MgO, Os(Mg), charge -1, spin 1/2, about D4h symmetry, nucleus: Mg with 6 O at 2.07 to 2.16 Å, 2.94 Å from the atom with the most spin, mean of 8 alike | r²SCAN on HSE06 geometries | C_Q(²⁵Mg): 2.71 MHz | spin density integrated over the atom's Voronoi cell: 0.003 electrons